gaseous MnCpF, name: (cyclopentadienyl)fluoromanganese by binary-encounter-Bethe (BEB) theory on G0W0 levels//ωB97X-D3(BJ) (remark: not checked against measurements) → total electron-impact ionization cross section at 70 eV 15.8 Å², total electron-impact ionization cross section at 100 eV 15.9 Å², total electron-impact ionization cross section at 200 eV 13.3 Å², total electron-impact ionization cross section at 500 eV 8.22 Å², total electron-impact ionization cross section at 1000 eV 5.10 Å²